{"compound": "MoOCl4 adsorbed on a silicon-terminated Mo3Si(110) slab precovered with 17.7 molybdenum atoms per nm²", "system": "in-plane cell area 1.35 nm²", "method": "rev-vdW-DF2", "remark": "an adsorbed state may be short-lived; it may split as it lands", "minimum Mo(ads)-Mo(surf) bond distance [Å]": 2.75, "shortest Cl–Mo bond length between adsorbate and surface [Å]": 2.37, "shortest O–Mo bond length between adsorbate and surface [Å]": 2.04, "d_max(Mo-Cl) within the adsorbate [Å]": 2.58, "r(Mo–O) within the adsorbate [Å]": 2.22}
{"compound": "MoCl5* on CO-precovered Mo(110), 5.3 CO nm⁻²", "system": "in-plane cell area 1.12 nm²", "method": "rev-vdW-DF2", "remark": "an adsorbed state may be short-lived; it may split as it lands", "minimum Mo(ads)-Mo(surf) bond distance [Å]": 2.59, "shortest Cl–Mo bond length between adsorbate and surface [Å]": 2.53, "d_max(Mo-Cl) within the adsorbate [Å]": 2.76}